{"compound": "AgRu", "space_group": "P-6m2", "method": "r2SCAN", "remark": "doubtful: it includes the strain energy of another functional's geometry", "ΔHf [eV atom⁻¹]": 0.62}
{"compound": "hexagonal ScRu2", "space_group": "P63/mmc, #194", "system": "point defect Ti_Sc, x_Ti = 8.33%", "method": "r2SCAN", "unit-cell parameter a [Å]": 5.086, "length of lattice vector c [Å]": 8.625, "avg. dopant–NN distance (16 neighbors) [Å]": 3.026, "change in average atomic volume [%]": -0.597}